Calculated properties

| crystal | space group | theory | result |
|---|---|---|---|
| TlSrLaCuO5 | P4mm | r2SCAN | hole eff. mass (ab plane) 0.38 m0 |
| SnP2S6 | R3 | r2SCAN+rVV10 | hole eff. mass (ab plane) 0.79 m0 |
| RaSrP6 | Cm | r2SCAN | effective mass of holes in the b direction 0.20 m0; m* of holes at 2° from the a-axis 0.39 m0; m_h* (2° from c*) 15 m0 |
| Al(C4O4)(OH)·3H2O | P-1 | r2SCAN+rVV10 | effective hole mass along a direction tilted 9° from the c axis 4.8 m0; hole effective mass m_h* at 16° from the b* axis 29 m0 |
| InIrBr6 | C2 | r2SCAN+rVV10 | m_h* (2° from a*) 1.1 m0; effective hole mass along a direction tilted 2° from the c axis 1.6 m0; effective mass of holes in the b direction 12 m0 |
| LiBa2CoH6 | P-3m1 | r2SCAN | hole eff. mass (ab plane) 0.47 m0; hole mass parallel to the c-axis 0.31 m0 |
| K2TlAlO4 | I-4 | r2SCAN | hole eff. mass (ab plane) 9.9 m0; hole mass parallel to the c-axis 26 m0 |
| Ba2YWO6 | C2/m | r2SCAN+U | effective mass of holes in the b direction 2.9 m0; m* of holes at 18° from the a-axis 3.2 m0; m_h* (18° from c*) 22 m0 |